DFT results

r²SCAN+rVV10 predicts that SF6 adsorbed on amorphous SiO2 functionalized with Si-CH3 groups at 4.1 per nm² (non-dissociative adsorption, θ = 0.69 nm⁻²) (remark: one small patch, and a learned potential made the glass) has an energy cost of deforming the surface to its adsorbed geometry of 0.05 eV, an E_def(adsorbate) of 0.00 eV, an interaction energy of the strained adsorbate and surface in the distortion/interaction analysis of -0.44 eV and a ΔE_c,nl on adsorption (nonlocal dispersion term) of -0.33 eV. RPBE at r²SCAN's lattice predicts that a defect pair of an interstitial O atom and B on a lattice site in c-elemental silicon (charge -1, C1 but nearly Cs symmetry, local vibrational mode: the 2nd highest of 5) has a harmonic frequency calculated in the 64-atom host supercell with one k-point of 671 cm⁻¹. r2SCAN meta-GGA predicts that oxygen at the coincidence-lattice interface of molybdenum (110) with the titanium-terminated (111) face of TiN (areal solute density 1/0.98 nm⁻², commensurate 14:13 surface cells, θ = 0.8°, ε(TiN) = 0.2%, -2.7%) (remark: not checked against measurements; an idealized interface, with no sites tried inside the TiN) has a ΔE_seg for the lowest-energy segregation site, bulk Mo interstitial reference (negative = attractive) of -3.33 eV. r²SCAN + spin-orbit coupling gives Ba3Ir4Ge16 in I4/mmm (r2SCAN structure) a resistivity–mean free path product for transport along a, constant-λ approximation of 27.0 ×10⁻¹⁶ Ω m², a product of bulk resistivity and electron mean free path for current along c, with constant mean free path of 47.2 ×10⁻¹⁶ Ω m² and a ρλ product (constant mean free path, from the direction-averaged conductivity) of 31.5 ×10⁻¹⁶ Ω m².